{"compound": "stibnite Sb₂S₃", "space_group": "Pnma, orthorhombic", "system": "antimony interstitial, at the defect's most favorable μ limit", "method": "r²SCAN+rVV10 with HSE06 band edges", "formation energy with the Fermi level at midgap [eV]": 1.58}
{"compound": "ilmenite CdSnO3", "space_group": "R-3", "system": "(10-14) surface, ending in O over 2 O", "method": "r2SCAN meta-GGA", "position of filled surface states above the valence band edge [eV]": 0.46, "direction-averaged surface stress (tensile positive) [N/m]": 2.0}
{"compound": "PtS", "space_group": "P4₂/mmc, tetragonal", "system": "sulfur interstitial, at the defect's most favorable μ limit", "method": "r²SCAN with HSE06 band edges", "formation energy with the Fermi level at midgap [eV]": 3.62}
{"compound": "Sr₂Ge₃O₈", "space_group": "C2/m, monoclinic", "system": "self-localized hole", "method": "r2SCAN meta-GGA", "polaron binding energy [eV]": 0.87, "level position above the VBM [eV]": 2.28, "lattice distortion energy [eV]": 1.41}
{"compound": "Zn₃Se₂S", "space_group": "Cc, monoclinic", "system": "gadolinium at the zinc position, Wyckoff site 4a, x = 0, y = 0.08, z = 0", "method": "HSE06 hybrid DFT", "remark": "4f levels left out", "(+1/0) defect level above the top of the valence band [eV]": 2.65, "donor ionization energy (+1/0) [eV]": 0.03}
{"compound": "MnPt", "space_group": "P4/mmm", "system": "neutral Pt vacancy, Pt-rich", "method": "r2SCAN meta-GGA", "unrelaxed defect formation energy [eV]": 2.58, "change in net magnetic moment [μ_B]": 0.0}
{"compound": "Ba₃InGa", "space_group": "Cmcm, orthorhombic", "method": "r²SCAN+rVV10", "interlayer d-spacing of the bulk [Å]": 11.87, "minimum interlayer atom–atom distance [Å]": 4.84}
{"compound": "C15 GdFe₂", "space_group": "Fd-3m, cubic", "system": "(1 1 0)-oriented surface, half a plane of Fe termination above GdFe", "method": "r2SCAN meta-GGA", "direction-averaged surface stress (tensile positive) [N/m]": 1.0}
{"compound": "Be₂C", "space_group": "Fm-3m, cubic", "system": "vanadium at the beryllium position", "method": "HSE06 hybrid DFT", "(+2/+1) defect level above the top of the valence band [eV]": 0.31, "(+2/+1) defect level below the bottom of the conduction band [eV]": 1.60, "(+1/0) defect level above the top of the valence band [eV]": 1.45, "donor ionization energy (+1/0) [eV]": 0.47}
{"compound": "Mg2CdZn2Te5", "space_group": "I-4m2", "system": "F on Te's site, site 4f at 0 0.5 0.65, in the growth that favours it most", "method": "r²SCAN+rVV10 with HSE06 band edges", "formation energy with the Fermi level at midgap [eV]": 1.60}
{"compound": "CaSnTeO₆", "space_group": "P-31c, trigonal", "system": "(10-12)-oriented surface, 2 O termination above O", "method": "r2SCAN meta-GGA", "outward displacement of the outermost O atoms relative to the slab centre [Å]": -0.04}
{"compound": "Ca2Cu2Ga", "space_group": "Immm", "system": "(101) surface, ending in half a plane of Cu over Ca", "method": "r2SCAN meta-GGA", "surface formation energy [J m⁻²]": 0.98}